## α-cristobalite SiO2(101) slab with single (Q3) silanols at a coverage of 4.9 nm⁻², C atom (in C12H34N4Zr; bonded to 3 H and N; C-N 1.46 Å; one of 3 alike) of reacted Zr(NEtMe)4 (turned into C12H34N4Zr (with H2 from the slab, on O)), surface coverage 0.61 nm⁻²
r2SCAN ΔSCF on r2SCAN+rVV10 geometries results
remark: not checked against measurements; other products may be lower
C 1s BE shift relative to the average over 4 C atoms with 3 H and one N neighbor in free Zr(NEtMe)4 molecules: 0.30 eV
initial-state part of the C 1s shift (relative to C bonded to 3 H and N in gaseous Zr(NEtMe)4, a mean over 4 such atoms): 0.93 eV
final-state (screening) part of the C 1s shift (relative to C bonded to 3 H and N in gaseous Zr(NEtMe)4, a mean over 4 such atoms): -0.63 eV